Simulation summary

We ran r2SCAN+rVV10 on Bi2Sn4Se7 (C2/m) and found that its mean atomic volume is 28.4 A^3/atom. We ran r2SCANh on In5SnSb3Te (P1) and found that its mean atomic volume is 35.4 A^3/atom. We ran HSE06+D3 on HfW17Se36 (P-6m2) and found that its mean atomic volume is 19.1 A^3/atom. We ran r²SCAN on L12 LiAl3 and found that its mean atomic volume is 16.0 A^3/atom. We ran r2SCAN+rVV10 on Sr4Pd3Zn (Pmm2) and found that its mean atomic volume is 27.8 A^3/atom. We ran r²SCAN on ZrTaN2 (P4/mmm) and found that its mean atomic volume is 11.3 A^3/atom. When Cs2Cu2SnTe4 (Ibam) is calculated with r2SCAN+rVV10, the mean atomic volume is 34.0 A^3/atom. When Pt3Sn2 (Cmcm) is calculated with r²SCAN, the mean atomic volume is 18.9 A^3/atom.